DFT results

## brannerite-type ZnV2O6 (space group C2/m), Zn on V's site
r2SCAN with HSE06 band edges results
remark: further charges may be stable
emission FWHM at 300 K for hole capture in charge state -3: 0.49 eV

## arsenopyrite (iron arsenic sulfide), substitutional bromine impurity at the sulfur site
r2SCAN with HSE06 band edges results
emission FWHM at 300 K for hole capture in charge state 0: 0.23 eV

## Sr3WO6 (space group R-3), O vacancy, site 18f at 0.03 0.18 0.41
r2SCAN with HSE06 band edges results
remark: further charges may be stable
emission FWHM at 300 K for hole capture in charge state +1: 0.66 eV

## Nb₄SnBa₆O₁₈ (space group R-3m), niobium on the tin site
r2SCAN with HSE06 band edges results
remark: further charges may be stable
emission FWHM at 300 K for hole capture in charge state 0: 0.53 eV

## CaMgAsO₄F (space group C2/c), substitutional molybdenum impurity at the arsenic site
r2SCAN with HSE06 band edges results
emission FWHM at 300 K for hole capture in charge state 0: 0.83 eV

## Lu2O3 (space group Ia-3), O vacancy
r2SCAN with HSE06 band edges results
emission FWHM at 300 K for hole capture in charge state +1: 0.61 eV

## phenacite-type germanium nitride, substitutional oxygen impurity at the nitrogen site, 2c site (1/3, 2/3, 0.25)
r2SCAN with HSE06 band edges results
emission FWHM at 300 K for hole capture in charge state -1: 0.58 eV

## In₂SrSe₄ (space group Fddd), strontium vacancy, Wyckoff position 8b at (0.12, 0.12, 0.62)
r2SCAN+rVV10 with HSE06 band edges results
photoluminescence linewidth at 300 K for recombination of a conduction-band electron with the defect in charge state -1: 0.37 eV